Simulation summary

- tetragonal Li2RbF3 in I4/mmm: r2SCAN pressure coefficient of the band gap dE_g/dP 155 meV/GPa, theoretical band gap volume deformation potential -7.99 eV, theoretical logarithmic volume derivative of the minimum direct bandgap -7.63 eV, K 51.4 GPa